Calculated properties

compound & symmetry & system & method & remark & result \\
\hline
Mg_6/1T-HfS$_{2}$ (monolayer) & - & putative global minimum, unreacted with the surface & HSE06+D3(BJ)//r2SCAN+rVV10 & the same calculation in r2SCAN+rVV10 missed its lab check; the program warned about an electronic state & binding energy per atom against isolated adatoms (positive if bound) 0.12 eV \\
Cl-covered Si(001)-2×1, strained by +3.0% in its plane & - & reaction C (second layer) + Si (top layer) → C (top layer) + Si (second layer) (direct exchange between the top two layers; the two bonded atoms swap places directly, with no adatom or vacancy to help), 2.51 nm² cell & RPBE//r2SCAN+rVV10 & not checked against measurements & reverse barrier (largest rise from a minimum to a saddle) 1.50 eV \\
otherwise bare GaAs(110) with its in-plane lattice constants changed by −3.0% & - & reaction CH3* + H* → CH4(g) (recombinative desorption) at two bonded surface atoms (Ga-CH3 and As-H), surface cell area 1.27 nm² & ωB97M-V//r2SCAN+rVV10 & r2SCAN+rVV10 missed its lab check on barriers; a higher saddle may lie on the way & activation barrier 1.75 eV; reverse barrier (from the adsorbed products) 2.13 eV \\
N transfer from adsorbed HfNI$_{3}$ to the Hf/N-terminated HfN(100) surface to give HfI$_{3}$* and N* & - & - & optB88-vdW//rev-vdW-DF2 & the same calculation in rev-vdW-DF2 missed its lab check; further bonds break past the saddle & activation barrier from the adsorbed reactant 3.25 eV \\
elementary step CH$_{3}$OH* → CH$_{2}$OH* + H* at the Si/Ti-terminated (0001) surface of Ti$_{5}$Si$_{3}$ & - & - & optB88-vdW//rev-vdW-DF2 & the same calculation in rev-vdW-DF2 missed its lab check; the program warned about an electronic state & activation barrier from the adsorbed reactant 0.75 eV; energy of the transition state relative to the gas-phase reactant -0.35 eV \\
clean W(110) & - & N atom (bonded to 3 H, and to W of the surface) of intact adsorbed NH3, surface concentration Γ = 0.88 nm⁻² & PBEsol ΔSCF on r2SCAN+rVV10 geometries & its lab check passed, but had no case like this & core-level N 1s binding energy (from the Fermi level, calibrated to one measured line) 400.15 eV \\
a-In–Ga–Zn–O with cation ratio In:Ga:Zn = 5:1:6 & - & Zn atom (bonded to 4 O; 3.35 Å from the defect) at interstitial H (charge +1; as a hydroxyl; nearest metals Ga at 2.4 Å, In at 2.6 Å, Zn at 2.9 Å, In at 3.1 Å and In at 3.2 Å) & LAK on r2SCAN geometries & such values missed their lab check; a learned potential made the glass & quadrupole coupling C_Q of ⁶⁷Zn -18.5 MHz \\
reaction of Al(CH$_{3}$)$_{3}$ with HBr to form Al(CH$_{3}$)$_{2}$Br and CH$_{4}$ in the gas phase & - & - & PW6B95-D3(BJ)//ωB97X-D3(BJ) & - & reaction enthalpy at 298 K -176.8 kJ/mol \\
diamond-cubic Ge & - & nearest-neighbor Al$_{\mathrm{Ge}}$–N$_{\mathrm{Ge}}$ pair, ground-state configuration in each charge state & DD-r2SCAN & - & relaxation volume (charge -2, Fermi level at the valence band top) -17.7 Å³; relaxation volume (charge -2, Fermi level at the conduction band bottom) -33.2 Å³; slope of the formation energy with tensile biaxial strain in the (001) plane (charge -2, Fermi level at the valence band top, minimum over orientations) 87 meV/%; slope of the formation energy with tensile biaxial strain in the (001) plane (charge -2, Fermi level at the valence band top, maximum over orientations) 146 meV/%; slope of the formation energy with tensile strain under uniaxial stress along [110] (charge -2, Fermi level at the valence band top, minimum over orientations) -29 meV/%; slope of the formation energy with tensile strain under uniaxial stress along [110] (charge -2, Fermi level at the valence band top, maximum over orientations) 121 meV/% \\
Mg on S's site in free-standing monolayer 2H-WS2 & - & - & HSE & - & most stable charge with Fermi level in mid gap 0.00 e; highest stable charge 1 e; lowest stable charge -1 e \\
rutile SnO$_{2}$ & P4$_{2}$/mnm & nearest-neighbor N$_{\mathrm{O}}$–Sb$_{\mathrm{Sn}}$ pair, charge +1, spin 1/2, about Cs symmetry, nucleus: Sn with 6 O at 2.05 to 2.09 Å, 4.71 Å from the atom with the most spin & HSE & - & net spin on the atom (in its Voronoi cell) -0.001 electrons \\
[Mg(C$_{6}$H$_{5}$O$_{7}$)(H$_{2}$O)$_{3}$]⁻ = [Mg(C$_{6}$H$_{5}$O$_{7}$)(OH)(H$_{2}$O)$_{2}$]²⁻ + H⁺ (aqueous) & - & ligand, in any protonation state: citrate & r2SCAN-D4/SMD//B3LYP-D4 with 12 explicit outer waters & the same calculation in ωB97M-V/SMD missed its lab check; the method's mean absolute error on like measurements is 2.6 log units & pKa at 25 °C 11.9 \\
amorphous In-Zn-O with In:Zn = 1:2 & - & Zn atom (bonded to 4 O; to 5 O without the defect; 3.70 Å from the defect) at an O vacancy holding one H (charge -1; as H on metal; the missing O was bonded to 3 In and 2 Zn; nearest metals In at 1.8 Å, Zn at 2.1 Å, In at 2.3 Å, In at 2.8 Å and Zn at 2.9 Å) & LAK on r2SCAN geometries & such values missed their lab check; a learned potential made the glass; it may ionize in a larger cell; metals trap two of the electrons, and in HSE06 such forms are almost never as stable as charge +1 & quadrupole coupling C_Q of ⁶⁷Zn -19.9 MHz \\
transfer of one hydrogen atom from CH$_{2}$CHCH* to the surface, leaving CH$_{2}$CCH*, on RhAl(110) (Al/Rh-terminated, 5.9 preadsorbed Al(CH$_{3}$)/nm²) & - & 1.01 nm² surface supercell & rev-vdW-DF2 & this method missed its lab check on clean surfaces' barriers; the barrier may be far too high, as the path may not begin at the reactant's lowest pose; the layer rearranges into a higher form than its reference, and a lower one may exist; only an estimate, as no saddle converged & energy of the transition state less that on the clean surface, both relative to the gas 1.96 eV \\
amorphous Ga-Zn-O with Ga:Zn = 1:1 & - & O atom (bonded to 3 Ga; 3.72 Å from the defect) at an O vacancy holding one H (charge +1; as H on metal; the missing O was bonded to 2 Ga and 1 Zn; nearest metals Zn at 1.9 Å, Ga at 2.0 Å, Ga at 3.1 Å, Zn at 3.3 Å and Zn at 3.5 Å) & HSE06 on r2SCAN geometries & such values missed their lab check; a learned potential made the glass & quadrupole coupling C_Q of ¹⁷O 4.78 MHz \\
O-terminated TiN(111) (O in all next-layer N positions) with H on one O in three & - & reaction O-H* + SiMe3(NMe2) → O-SiMe3* + HNMe2 (first ligand exchange), surface cell area 0.93 nm² & r2SCAN+rVV10 & this method missed its lab check on barriers; a higher saddle may lie on the way; the saddle covers only a later part of the step; the saddle covers only part of the step & reverse barrier (from the adsorbed products) 1.54 eV \\
gaseous Zn(OSiMe3) & - & name: (trimethylsiloxo)zinc & G0W0@ωB97X-D3(BJ)//ωB97X-D3(BJ) & not checked against measurements & binding energy of occupied level 13 (counted from the highest, with levels of like energy grouped) 17.6 eV; binding energy of occupied level 14 (counted from the highest, with levels of like energy grouped) 17.8 eV; binding energy of occupied level 15 (counted from the highest, with levels of like energy grouped) 21.8 eV; binding energy of occupied level 16 (counted from the highest, with levels of like energy grouped) 22.6 eV; binding energy of occupied level 17 (counted from the highest, with levels of like energy grouped) 28.5 eV \\
0.25 ML O(fcc)/Ir(111)-(2×2) & - & surface O atom (bonded to Ir, and to Mo of the adsorbate; 0.9 Å above the adsorbate-free surface's top heavy atom) beside reacted MoCl5 (split into Cl4Mo (on Ir and O) and Cl (on Ir)), surface concentration Γ = 0.98 nm⁻² & r2SCAN on r2SCAN+rVV10 geometries & other products may be lower & Bader charge of O (ground state) -0.77 e; Bader charge of O (with the core hole, counting its charge) -0.60 e \\
HfZrO4 & Pc & Si on Hf's site next to a vacancy of O, polar orthorhombic phase, Hf and Zr in alternate (001) planes, charge -1, at a 3-fold site of O, C1 symmetry, atom: the defect's Si, with 2 O as neighbours & r²SCAN & - & bond angle O-Si-O 99 degrees \\
Ru(cymene)(tmm) adsorbed on Ru(0001) precovered with 5.0 O per nm² & - & 1.59 nm² cell, cymene: p-cymene, tmm: trimethylenemethane & RPBE//rev-vdW-DF2 & the same calculation in rev-vdW-DF2 missed its lab check on clean surfaces & adsorption energy (negative if bound) 1.34 eV; change in adsorption energy from the clean surface (positive if weaker) 0.30 eV \\
bare C54-TiSi2(001) & - & surface Ti atom (bonded to 8 Si, and to I of the adsorbate; level with the adsorbate-free surface's top heavy atom; one of 2 alike) beside intact adsorbed TiI4, coverage 0.64 per nm² & r2SCAN ΔSCF on r2SCAN+rVV10 geometries & its lab check passed, but had no case like this; the thin slab distorts; the surface is metastable, as it has a lower form; partly dissociated, with a bond stretched by over 18%; its calibration, in a metal, may not carry over & core-level Ti 2p3/2 binding energy (from the Fermi level, calibrated to one measured line) 453.99 eV \\
o-HfO$_{2}$ & Pca2$_{1}$ & Ti$_{\mathrm{Hf}}$ center, charge +1, spin 1/2, about C1 symmetry, nucleus: Hf with 7 O at 2.09 to 2.23 Å, 2.13 Å from the atom with the most spin & r2SCAN on HSE06 geometries & a lower, rearranged state exists; the electron may be partly the host's own & net spin on the atom (in its Voronoi cell) -0.008 electrons \\
Hf1 O4 Si1 & I4$_{1}$/amd & nearest-neighbor Va$_{\mathrm{O}}$–H$_{\mathrm{i}}$ pair, charge -3, atom: Hf with 1 H at 1.87 Å, 6 O at 2.21 to 2.73 Å, 1 Si at 2.52 Å and 1 Hf at 3.05 Å, 1.5 Å from the defect & PBEsol ΔSCF on r2SCAN geometries & such values missed their lab check, which had only other elements; the frozen core may make Hf's shifts 10 to 20% too large & core-level Hf 4f binding-energy shift (relative to the perfect crystal) -3.62 eV \\
Si on Ga's site with added H near the interface of Si3N4 on the polar faces of GaN & - & 0.8 Å from the Si$_{3}$N$_{4}$/Ga-face GaN(0001) interface (interface 1), on the GaN side & HSE & one site in one model; its depth differs with its charge; not checked against measurements & binding energy (positive if bound) relative to interstitial H 4.9 Å into the GaN (Fermi level at the VBM of GaN) 1.05 eV; binding energy (positive if bound) relative to interstitial H 4.9 Å into the GaN (Fermi level at mid-gap of GaN) 1.05 eV \\
amorphous Ga-Zn oxide (Ga:Zn = 1:2) & - & O atom (bonded to 1 Ga and 3 Zn; 2.63 Å from the defect) at interstitial H (charge -1; as H on metal; nearest metals Zn at 1.7 Å, Zn at 1.7 Å, Zn at 2.6 Å, Ga at 2.7 Å and Zn at 2.7 Å) & r²SCAN & such values missed their lab check; a learned potential made the glass; usually not the lowest form at this charge; the sign means little, as η is near 1 & quadrupole coupling C_Q of ¹⁷O -2.04 MHz; field-gradient asymmetry η 0.90 \\
GaAl3P4 & P-43m & Na on Al's site, an ordered alloy & r2SCAN with HSE06 band edges & may be too deep; a charge may not be stable & transition level above valence band (+1/0) 0.48 eV; transition level below conduction band (+1/0) 1.83 eV \\
a-In–Ga–Zn–O with cation ratio In:Ga:Zn = 2:1:3 & - & Zn atom (bonded to 4 O and 1 H; to 4 O without the defect; 1.66 Å from the defect) at interstitial H (charge -1; as H on metal; nearest metals Zn at 1.6 Å, Zn at 1.7 Å, Zn at 2.8 Å, Zn at 2.8 Å and Ga at 3.0 Å) & LAK on r2SCAN geometries & such values missed their lab check; a learned potential made the glass; usually not the lowest form at this charge & quadrupole coupling C_Q of ⁶⁷Zn 17.4 MHz \\
Mo(C$_{6}$H$_{6}$)$_{2}$/SiH$_{3}$Cl thermal ALD process for MoSi$_{2}$ on Si-terminated hexagonal MoSi$_{2}$(10$\bar{1}$1) & - & doses: 10 Pa for 2 s then 100 Pa for 10 s, with 5 s purges & a mean-field microkinetic model on RPBE//rev-vdW-DF2 (worse than guessing on published processes) & this model missed its lab check; the model has no sink for the precursor's carbon, so any that stays limits growth; some by-products' volatility is assumed; no growth of MoSi2; that may be false, as this functional puts deposition too far uphill & net Mo growth per cycle (100 °C) 0.00 atoms/nm²; net Si growth per cycle (100 °C) 0.00 atoms/nm²; net Mo growth per cycle (200 °C) 0.00 atoms/nm²; net Si growth per cycle (200 °C) 0.00 atoms/nm²; net Mo growth per cycle (300 °C) 0.00 atoms/nm²; net Si growth per cycle (300 °C) 0.00 atoms/nm² \\
zinc blende GaP & F$\bar{4}$3m & Va$_{\mathrm{Ga}}$ center, spin state with total moment 1 μB for defect charge -2 and 0 μB for defect charge -3 & HISS & from an extrapolated curve; such barriers missed their lab check, and real ones can be far lower & classical capture barrier from the configuration-coordinate curves (electron capture at charge -2) 0.46 eV; classical capture barrier from the configuration-coordinate curves (hole capture at charge -3) 1.37 eV \\
a-In–Ga–Zn–O with cation ratio In:Ga:Zn = 1:1:2 & - & O atom (bonded to 1 Ga and 3 Zn; 2.39 Å from the defect) at an O vacancy with one H 2.1 Å away (charge -1; as H on metal; the missing O was bonded to 1 Ga and 3 Zn; the metals nearest to the vacant site are Ga at 1.5 Å, Zn at 1.7 Å, Zn at 1.8 Å, Zn at 2.0 Å and Zn at 3.3 Å) & r²SCAN & such values missed their lab check; a learned potential made the glass; it may ionize in a larger cell; metals trap two of the electrons, and in HSE06 such forms are almost never as stable as charge +1 & quadrupole coupling C_Q of ¹⁷O -2.61 MHz; field-gradient asymmetry η 0.89 \\
O2 Zr1 (100) & P4$_{2}$/nmc & tetragonal structure, 18.0 Å slab, relaxed in the 1×1 cell, cut between atomic planes 1.80 Å apart, with Zr and O outermost on both sides, for the Zr atom 1.57 Å below the outermost atom & r²SCAN & may depend on the slab's thickness & outward displacement from the bulk site 0.40 Å; lateral displacement from the bulk site 0.68 Å; Bader charge 2.66 e; shortest Zr-O distance 2.032 Å \\
interface-adjacent H interstitial in the HfO$_{2}$/GaN(0001) heterostructure & - & 4.6 Å into a-HfO$_{2}$, interface 2 = N-face (000$\bar{1}$) GaN in contact with HfO$_{2}$, 1 O bonding in the +1 charge state, 3 Hf bonding in the -1 charge state, Fermi energy at the GaN VBM, H$_{2}$ molecules as reference & HISS & one site in one model; not checked against measurements & formation energy (charge +1) -2.89 eV; formation energy (charge -1) 3.36 eV \\